Calculated properties

tetragonal NbPd₃Zr₄ [P4/mmm]; DFT-r2SCAN; computed energy band gap: 0.00 eV
Ag3Al7 [C2/m], (110) surface, 11.5 Å film; HSEsol; N(E) within ~0.2 eV of EF: 0.309 states/eV per atom
monoclinic La₄PPdSSe [P2/m]; DFT-HSE06; N(E) within ~0.4 eV of EF: 0.470 states/eV per atom; G_VRH: 34.55 GPa; Young's modulus (Voigt–Reuss–Hill average): 89.48 GPa; Γ-point frequency of the computational cell's topmost phonon branch: 270.5 cm^-1; ΔE_mix vs. P2/m La₄PdPS₂ and P2/m La₄PdPSe₂: -0.016 meV atom⁻¹; Poisson's ratio νH in the Hill approximation: 0.295
half-Heusler BiNiSc, (110) slab, thickness t = 4.4 Å; DFT-r2SCAN; specific surface energy: 1.18 J/m^2
kesterite-type Cu₂Se₄SnZn, scandium replacing copper (site 1 of 2), site fraction 1/10; PET-MAD-S 1.6 (machine-learned potential); substitutional energy: -1.98 eV
Hf₂PtSe₁₀Sn₂, freestanding sheet; DFT-r2SCAN; cell length a: 3.786 Å; b-axis lattice constant: 32.42 Å; thickness between the outermost atoms: 3.242 Å
tetragonal GeMgP₄SiZn [I-4]; DFT-PBEsol; elastic constant C33: 110.3 GPa; elastic constant C44: 52.89 GPa; Γ-point frequency of the computational cell's topmost phonon branch: 457.5 cm^-1; ΔE_mix vs. I-4 MgZnSi₂P₄ and I-4 MgZnGe₂P₄: 1.524 meV atom⁻¹; Poisson's ratio νH in the Hill approximation: 0.286; longitudinal sound velocity vl (polycrystalline): 6.418 km s⁻¹
Ni3V2O8 [Cmce], N substituting for O (site 2 of 3), 1 in 16; DFT-r2SCAN; total spin magnetic moment of the cell: 11 μ_B; max. atomic spin moment ms: 1.631 μ_B
monoclinic IS₂SbSr [P2₁/m], (110) slab, thickness t = 16.8 Å; DFT-HSE06; electron affinity: 3.74 eV
Fe5Ni6Cu [Cmmm], (010) surface, 15.8 Å film; DFT-r2SCAN; vacuum work function: 4.67 eV
orthorhombic Al₃GaMn₂Ni₁₀ [Amm2]; MACE-MPA-0 (machine-learned potential); G_VRH: 60.71 GPa; Young's modulus (Voigt–Reuss–Hill average): 161.7 GPa; Γ-point frequency of the computational cell's topmost phonon branch: 389.9 cm^-1; ΔE_mix vs. I4/mmm MnNi₅Ga₂ and I4/mmm MnNi₅Al₂: -0.239 meV atom⁻¹; Poisson's ratio νH in the Hill approximation: 0.332; longitudinal sound velocity vl (polycrystalline): 5.700 km s⁻¹
trigonal Be₂MgN₂ [P-3m1], (10-11) slab, thickness t = 13.6 Å; DFT-r2SCAN; specific surface energy: 1.22 J/m^2